A substitutional phosphorus impurity at the sulfur site (P_S) in WK2O3S in P-1, no. 2 (1 of 4 replaced) was studied in WC, where its net μ_spin per cell equals 1 μB and its largest atomic spin magnetic moment equals 0.652 μB.

TlSnBr3 in R3c was studied in hybrid DFT (HSE06), where its calculated largest gap near EF equals 1.923 eV and its calculated gap between the highest occupied and lowest unoccupied levels equals 1.923 eV.

The (110) surface of TiV2Ir in Ama2 (9.8 Å film) was studied in hybrid DFT (HSE06), where its calculated Eg equals 0.00 eV.

Within BEEF-vdW, Mg2CdZn2Te5 in I-4m2 is found to have a calculated largest gap near EF of 1.410 eV and a calculated gap between the highest occupied and lowest unoccupied levels of 1.410 eV.

A neutral Nb vacancy in TiNb2Al9 in Fmmm (36-atom cell, from the pure elements) was studied in hybrid DFT (HSE06) (remark: doubtful: it includes the strain energy of another functional's geometry), where its formation energy equals 2.97 eV.

A substitutional copper impurity at the platinum site (Cu_Pt) in a sheet of PdPtTe3S (1 of 4 replaced) was studied in hybrid DFT (HSE06) (remark: doubtful: it includes the strain energy of another functional's geometry), where its energy of substitution equals 1.74 eV.

Within HISS, a substitutional zirconium impurity at the indium site (Zr_In) in TiAl3-type InPd3 in I4/mmm, no. 139 (1 of 8 replaced) is found to have a mean density of states in a window of roughly ±0.4 eV centred on EF of 0.247 states/eV per atom.

Within DFT (r2SCAN), the (001) TiNiSi-type PtTiGe surface (t_film = 15.0 Å) is found to have a mean density of states in a window of roughly ±0.2 eV centred on EF of 0.480 states/eV per atom.